Computed values

| formula | symmetry | theory | result |
|---|---|---|---|
| CrTcOF$_5$ | P2/c | r2SCAN+U | density 4.36 g/cm3; decomposition energy (negative if stable) 54 meV atom⁻¹ |
| Mg$_2$(SO$_4$)S | I4$_1$/amd | r2SCAN+rVV10 | formation energy -1.8 eV per atom |
| Pd$_2$HfTaSe$_6$ | C2/m | r2SCAN+rVV10 | density 7.54 g/cm3; decomposition energy (negative if stable) 63 meV atom⁻¹; cohesive energy (E$_{coh}$) 4.88 eV per atom; electronic density of states at the Fermi level N(E$_F$) 0.13 per eV per atom |
| FePtSi$_2$ | Pmc2$_1$ | GGA-PBEsol | modulus of rigidity (G) 110 GPa; elastic modulus 280 GPa |
| Zn$_2$InCrS$_5$ | P3m1 | r2SCAN+rVV10 | volume per atom 20 Å³/atom |
| Ru$_2$O$_2$(SO$_4$) | Pnma | r2SCAN+rVV10 | calculated minimum vertical gap between the valence and conduction bands 0.65 eV |
| LaYCo$_2$Ni$_6$B$_2$ | P6/mmm | GGA-PBEsol | maximum on-site magnetic moment 1.23 Bohr magnetons; magnetic polarization J 0.00 T; magnitude of the spin polarisation of the Fermi-level density of states 0.00 %; energy by which FM order is favored over the best competing order -13 meV per magnetic atom |
| WPN$_3$ | P$\bar{6}$m2 | HSE06 hybrid DFT | calculated minimum vertical gap between the valence and conduction bands 2.32 eV; calculated E$_g$^SOC 1.76 eV |